WSi2, (3 2 -1) surface, C11b structure, unreconstructed, vicinal to (110), third lowest-energy edge termination in PBEsol at midway chemical potentials, whose least coordinated atom is W with 5 neighbours, with 1 fewer Si atom per period than the crystal and its terraces would have | LDA on rescaled PBEsol geometries (remark: not checked against measurements) | work function Φ 4.31 eV
third activated complex formed as the OH⁻ ion breaks the Si–N bond of Si(NHSiH$_3$)(NH$_2$)$_2$-NHSiH$_3$ (a cluster mimicking silicon nitride) in aqueous solution, 3 further explicit waters, etchant at 1 mol/L, associative path; at this point: Si-N breaks | ωB97M-V/SMD//B3LYP-D4 | Wiberg bond index of the Si–N bond to the leaving group 0.20 | q$_{IAO}$(central Si) 1.75 e | IAO atomic charge on the departing N atom -0.99 e
clean molybdenum (110) surface, reaction NMe2* → NMe* + CH3* (ligand's decomposition on a metal; following HNMe2 → NMe2* + H), 1.12 nm² cell | r²SCAN+rVV10 | Bader charge of the reacting C atom at the transition state -0.12 e | Bader charge of the reacting N atom at the transition state -1.14 e
adsorbed H$_2$O on Ge(111):H with every surface Ge site bearing one H, coverage 0.80 per nm², intact | RPBE-D3//r²SCAN+rVV10 (remark: not checked against measurements) | E$_{ads}$ (negative for stable adsorption) -0.10 eV
gas-phase reaction Mo(SiH3)F5 → MoF5 + SiH3 | ωB97M(2)//PBE0-D3(BJ) (remark: not checked against measurements) | BDE at 298 K 102.8 kJ mol⁻¹
single Mo adatom on the Cu_0.75Ga_0.25 top layer of Cu(111) | r²SCAN+rVV10 (remark: the added element's arrangement is assumed) | nearest Cu neighbor distance in the transition-state geometry of the most favorable hop 2.47 Å | adatom z coordinate at the saddle point of the easiest hop, with the clean surface's topmost atom at z = 0 1.92 Å | net atomic charge from Bader analysis at the saddle of the easiest hop 0.39 e | magnitude of the Hirshfeld atomic spin population N↑ − N↓ of the adatom at the easiest hop's saddle point 4.10 μB
the reaction CH2NH* → CH2* + NH* on Si-terminated NiSi2(111) | rev-vdW-DF2 | C–N distance in the transition state, breaking bond 2.26 Å | magnitude of the imaginary vibrational wavenumber at the saddle point, slab kept rigid 182 1/cm | Q$_{ads}$^TS (Bader, net) -1.69 e | zero-point energy correction to the forward activation energy -0.10 eV
gas-phase reaction Rh(C5Me5)(chd) → Rh(C5Me5) + chd, chd: 1,3-cyclohexadiene | r²SCAN-D4//PBE0-D3(BJ) (remark: not checked against measurements) | BDE at 298 K 359.2 kJ mol⁻¹
otherwise clean Si$_{0.5}$Ge$_{0.5}$(001)-2×1 with its in-plane lattice constant fixed to that of Si (strain −2.0%), reaction H* + H* → H2(g) (recombinative desorption) at the two atoms of one dimer (Si-H and Si-H), 2.36 nm² cell | r²SCAN+rVV10 (remark: one random arrangement of the alloy) | transition-state interatomic distance of the H–H bond made in the reaction 1.00 Å | transition-state interatomic distance of the Si–H bond broken in the reaction, smaller of two values 1.66 Å | TS bond length of the longer of the two Si–H bonds that are cleaved 2.02 Å | lower bound on the imaginary mode frequency at the first-order saddle point 942 1/cm
CsCl-type YTl in Pm$\bar{3}$m | PBEsol + Boltzmann transport with electron-phonon scattering (remark: the same calculation in r2SCAN missed its lab check on Hall coefficients for a constant mean free path) | 295 K ordinary Hall coeff. (low field, − for electrons, + for holes) -7.14 ×10⁻¹⁰ m³/C | μ$_{Hall}$ (T = 295 K, e-ph scattering only) 20 cm2/V·s
Cu$_3$Sn in P6$_3$/mmc, averaged over orientations, single crystal with fully diffuse surfaces | RPBE + a Boltzmann size-effect model (remark: not checked against measurements; its bulk resistivity comes from a calculation that missed its lab check) | ρ(295 K) of a square wire, w = h = 5 nm 29.1 μΩ-cm | ρ(295 K) of a square wire, w = h = 10 nm 18.7 μΩ-cm | ρ(295 K) of a square wire, w = h = 20 nm 13.4 μΩ-cm | ρ(295 K) of a square wire, w = h = 50 nm 10.3 μΩ-cm
adlayer of Cp on Al-terminated θ-CuAl2(001), 1.83 nm² cell | r²SCAN+rVV10//rev-vdW-DF2 (remark: not checked against measurements; the surface itself rearranges) | mean reaction energy per adsorbate for forming the adlayer from CH$_4$(g) and H$_2$(g), at 4.4 nm⁻² 6.22 eV | mean reaction energy per adsorbate for forming the adlayer from CH$_4$(g) and H$_2$(g), at 4.9 nm⁻² 6.47 eV | mean reaction energy per adsorbate for forming the adlayer from CH$_4$(g) and H$_2$(g), at 5.5 nm⁻² 6.74 eV
uncovered W(110) vs. NH$_2$/NH-terminated amorphous Si$_3$N$_4$ (4.3 and 4.3 per nm² respectively), initial uptake of SiH2I2 after the inhibitor (dimethylamino)trimethylsilane (100 Pa; a layer with a one-molecule gap in each cell wherever it stays), precursor at 10 Pa | transition-state theory on rev-vdW-DF2//r²SCAN+rVV10 (no better than guessing on published processes) (remark: this method missed its lab check on sticking probabilities; first steps on ideal surfaces, not a film's selectivity; one patch of a glass that a learned potential made; the slab has a lower form; this approach missed its lab check on selectivity; uptake on W(110) may be too high) | log10 of the relative uptake rate on W(110) versus Si$_3$N$_4$ at 250 °C 2.2 | log10 of the relative uptake rate on W(110) versus Si$_3$N$_4$ at 400 °C 3.1 | log10 of the relative uptake rate on W(110) versus Si$_3$N$_4$ at 550 °C 3.5
the reaction Ta((CH3)3CN)(N(CH3)2)3(NH3)* → Ta((CH3)3CN)(N(CH3)2)3(NH2)* + H* on N-terminated ε-TaN(10-11) | harmonic transition-state theory on RPBE//rev-vdW-DF2 (remark: further bonds break past the saddle) | log10 of the rate constant of the forward reaction in s⁻¹ at 200 °C 9.6 | log10 of the rate constant of the forward reaction in s⁻¹ at 300 °C 10.3 | log10 of the rate constant of the forward reaction in s⁻¹ at 400 °C 10.7 | log10 of the backward rate constant in site⁻¹ s⁻¹ at 300 °C and unit coverages -4.8
the reaction Ta(CH3CH(CH2)CH3)I4* → Ta(CH3C(CH2)CH3)I4* + H* on Al-terminated Al3Ta(110) | optB88-vdW//rev-vdW-DF2 (remark: this method puts whole depositions too far uphill) | reaction energy E$_{rxn}$, non-interacting separate adsorbates 0.70 eV
aqueous conversion of [Ba(C2H4O7P2)(H2O)6]²⁻ (distorted capped square antiprismatic, singlet, ligand bound by 3 phosphoryl O, protonated at alcohol O) to [Ba(C2H5O7P2)(OH)(H2O)6]²⁻ (tricapped trigonal prismatic, singlet, ligand bound by 2 phosphoryl O, protonated at alcohol O and phosphoryl O), balanced by liquid water; ligand, in any protonation state: 1-hydroxyethane-1,1-diphosphonate | r²SCAN-D4/SMD//B3LYP-D4 with no outer waters (remark: not checked against measurements) | ΔG°(25 °C) 16.4 kJ mol⁻¹